Simulation summary

- ZrTiPd2 [P4/mmm]: HSEsol calculated bandgap 0.00 eV
- Nb5Mo4Cu [P4/mmm], neutral Mo vacancy (8-fold site), 40-atom cell, from the pure elements: PBEsol energy of formation 3.06 eV
- MgHf4In5 [P4/mmm], (101) surface, 9.2 Å film: HSE06 electron work function 3.75 eV
- Ta7VCr2Rh2 [Cm]: PET-OMat-S (machine-learned potential) formation energy from the elements -0.16 eV/atom